Computed values

1. Sc2V2C3 (space group C2/m, No. 12): r²SCAN Sc 3d electron count per atom (filled states) 1.8, V 3d electron count per atom (filled states) 3.8, E_F-referenced center of mass of the occupied V 3d partial DOS -2.55 eV, C 2p electron count per atom (filled states) 3.4, E_F-referenced center of mass of the occupied C 2p partial DOS -3.17 eV
2. AlCrAsO6 (space group P-31c, No. 163): r²SCAN+U EFG V_zz (O) 9.36 ×10²¹ V/m², η of the EFG at O 0.62, O quadrupolar coupling magnitude 5.80 MHz, position of the highest-frequency peak in the oxygen NQR spectrum 1.63 MHz
3. Nb6CrGa (space group Pm-3): r²SCAN Ga 4p electron count per atom (filled states) 2.4, E_F-referenced center of mass of the occupied Ga 4p partial DOS -2.65 eV
4. Mg2Rh3P (space group R-3m, No. 166): r²SCAN elastic stiffness C11 268 GPa, elastic stiffness C12 96.9 GPa, elastic stiffness C13 113 GPa, elastic stiffness C33 295 GPa, elastic stiffness C44 56.5 GPa, elastic stiffness C14 11.0 GPa
5. La2Pt3Zn (space group Fmmm): r²SCAN Zn 3d electron count per atom (filled states) 9.9, E_F-referenced center of mass of the occupied Zn 3d partial DOS -7.51 eV
6. Sr2Cu5Ge3 (space group Ibam): r²SCAN imaginary part of the interband dielectric function at 3 eV 8.2, imaginary part of the interband dielectric function at 5 eV 6.5
7. Ba3Pd4In4 (space group I-43m, No. 217): r²SCAN electronic density of states at the Fermi level N(E_F) 0.50 per eV per atom
8. Ba2VSe5 (space group Cm, No. 8): r²SCAN+rVV10 Ba 5p electron count per atom (filled states) 6.0, E_F-referenced center of mass of the occupied Ba 5p partial DOS -13.01 eV, V 3d electron count per atom (filled states) 3.8, E_F-referenced center of mass of the occupied V 3d partial DOS -2.52 eV, Se 4p electron count per atom (filled states) 4.8, E_F-referenced center of mass of the occupied Se 4p partial DOS -2.42 eV
9. BaRu2Ga3 (space group Cmcm, No. 63): r²SCAN elastic stiffness C44 71.6 GPa, elastic stiffness C55 36.6 GPa, elastic stiffness C66 31.1 GPa
10. In2Sn (space group C2/m, No. 12): r²SCAN Sn 5p electron count per atom (filled states) 2.4, E_F-referenced center of mass of the occupied Sn 5p partial DOS -2.87 eV
11. RbHgF2 (space group Pm): r²SCAN electron effective mass m* 0.90 m_0
12. Ba3NpZr2O9 (space group P-3m1): r²SCAN shifted to the HSE06 gap ordinary refractive index at 589 nm 2.06, n (E ∥ c, λ = 589 nm) 2.07
13. Ti2MnIr (space group Fm-3m): r²SCAN elastic shear modulus 114 GPa, Young's modulus 293 GPa, Poisson's ratio 0.28, theoretical density 10.2 g cm⁻³, bulk modulus under hydrostatic loading 226 GPa, universal anisotropy index A^U 0.31
14. La2Mg4RhAu (space group Amm2): r²SCAN unscreened plasma frequency 2.93 eV, v_F,rms 3.90 ×10⁵ m/s, ρ·λ 23.9 ×10⁻¹⁶ Ω m², smallest principal plasma frequency 2.10 eV, largest principal value of ω_p 3.78 eV, best-axis ρλ 15.3 ×10⁻¹⁶ Ω m²
15. Sr5Zn2Bi (space group I4/mcm): r²SCAN number of interstitial electrons per formula unit 0.11
16. YCu9Si2 (space group I41/amd, No. 141): r²SCAN hyperbolic spectral bandwidth Δ(ħω) 0.00 eV, absorptive part ε_2 of the interband dielectric function averaged from 800 to 2500 nm 43